Computed values

According to rev-vdW-DF2, an ordered monolayer of the thiol C11H22S (R-SH → RS* + ½ H2, R = undec-10-enyl) on clean RuAl(110) surface (3.99 molecules per square nanometre, with 1 in the computational cell) (remark: this kind of calculation missed its lab check; r2SCAN+rVV10's magnetism here may be an artefact; such tilts were far too large) has an angle between the chain axis and the surface normal of 44 degrees.